Simulation summary

[PBEsol ΔSCF on r2SCAN+rVV10 geometries] Ir(111) (clean surface), surface Ir atom (bonded to 9 Ir, and to Cl of the adsorbate; level with the adsorbate-free surface's top heavy atom; one of 3 alike) beside the adsorbed product of the step MoO2Cl2 → MoO2Cl* + Cl*, adsorbed at an areal density of 0.98/nm² (remark: its lab check passed, but had no case like this; the product may have lower forms): Fermi-referenced Ir 4f7/2 XPS binding energy calibrated to a single measured peak = 60.47 eV, E_B(Ir 4f7/2) − E_B(substrate Ir 4f7/2) = -0.33 eV
[RPBE on rescaled rev-vdW-DF2 geometries] Cu substituting for one Nb atom at a depth of 4.1 Å in Si-terminated NbSi2(10-12) (remark: the same calculation in rev-vdW-DF2 missed its lab check on pure metals): energy to replace one niobium atom with copper using the elemental solids as reservoirs = 3.23 eV
[optB88-vdW//rev-vdW-DF2] SiHCl2* on Si-terminated tetragonal MoSi2(112) with O* preadsorbed at 12.1 nm⁻², lateral cell area: 1.24 nm² (remark: the same calculation in rev-vdW-DF2 missed its lab check on clean surfaces; the surface itself rearranges; an adsorbed state may be short-lived; the layer has a lower arrangement that the search missed; may include a further rebuilding of the surface): shift in adsorption energy vs. the clean surface (positive if weaker) = 0.63 eV
[r2SCAN-D4//ωB97X-D3(BJ)] reaction TiHF3(g) + e⁻ → TiF3⁺(g) + H(g) + 2e⁻ (remark: not checked against measurements): thermodynamic threshold (T = 0 K) = 11.57 eV
[transition-state theory on ωB97M-V//r2SCAN+rVV10] β-Si3N4(0001), surface coverage 6.0 NH2 nm⁻² and 6.0 NH nm⁻², reaction Mo(CO)6 → Mo(CO)5* + CO (neutral ligand's displacement), lateral cell area of 1.50 nm² (remark: not checked against measurements): log10(rate/s⁻¹) per free site from the gas at 1 Torr, 100 °C = -12.1, log10(rate/s⁻¹) per free site from the gas at 1 Torr, 200 °C = -9.3, log10(rate/s⁻¹) per free site from the gas at 1 Torr, 300 °C = -7.5, log10(rate/s⁻¹) per free site from the gas at 1 Torr, 400 °C = -6.2, log10 k_ads→TS (k in s⁻¹) at 100 °C = -5.6, log10 k_ads→TS (k in s⁻¹) at 200 °C = -1.8
[HSE06-D3(BJ)//r2SCAN+rVV10] hydrogen-terminated Si(001)-2×1 surface, neutral As atom on Si's site, lateral cell area of 2.36 nm² (remark: r2SCAN+rVV10 missed its lab check; its electronic state is in doubt): ΔE_seg (L9 → L6), <0 favourable = 0.01 eV, segregation energy from the ninth atomic layer to the top atomic layer, with that site's H gone to the gas as ½ H2 (negative if favourable) = -0.95 eV
[ωB97X-D3(BJ)] gaseous GeH(OMe)2⁺, singlet, cation of: hydridodimethoxogermanium: Hirshfeld charge of the germanium atom = 0.86 e, Hirshfeld charge on the terminal H atom bonded to the central Ge = 0.07 e, Hirshfeld charge on each methoxy ligand = 0.04 e
[harmonic transition-state theory on rev-vdW-DF2] the reaction Al(CH3CH(CH2)CH3)3Cl* → Al(CH3CH(CH2)CH3)2Cl* + CH3CH(CH2)CH3* on Al-terminated RuAl(100) (remark: this method missed its lab check on barriers; only an estimate, as no saddle converged): log10 k_fwd (s⁻¹) at 200 °C = 5.0, log10 k_fwd (s⁻¹) at 300 °C = 6.5, log10 k_fwd (s⁻¹) at 400 °C = 7.6, log₁₀(k_−1/s⁻¹), reverse step, per site with θ = 1 for each reacting adsorbate, T = 300 °C = 1.9